Simulation summary

DFT-r2SCAN gives SnGe₂CSi₈ (No. 1) a mean atomic volume of 20 Å³ per atom.
revTPSS gives Ta substituting for Mo in W2MoSi6 (C222) (1 in 4) (remark: doubtful: it includes the strain energy of another functional's geometry) a substitutional energy of 0.1 eV.